DFT results

formula & system & theory & remark & energy with respect to the bulk monoclinic (P21/c) phase and isolated H$_2$O at 0 K [meV per cation] \\
\hline
a free-standing (111) film of 5 cation layers cut from monoclinic (P21/c) Hf0.5Zr0.5O2 & Hf and Zr in alternate planes, with 2 H2O taken up on each face per 49 Å² cell & r²SCAN+rVV10 & not checked against measurements & 150.8 \\
unsupported 8-cation-layer HfO$_2$ (011) slab cleaved from the monoclinic P21/c phase & with 1 H2O taken up on each face per 37 Å² cell & r²SCAN on r²SCAN+rVV10 geometries & not checked against measurements & 214.9 \\
unsupported 8-cation-layer ZrO$_2$ (001) slab cleaved from the monoclinic P21/c phase & with 2 H2O taken up on each face per 27 Å² cell & r²SCAN+rVV10 & not checked against measurements & -10.9 \\